Calculated properties

When the lutetium cobalt germanide LuCo2Ge2 [I4/mmm] (under uniaxial strain of +3% in the [001] direction) is calculated with HISS (remark: without LO-TO splitting), the highest Γ-point phonon frequency is 336 1/cm.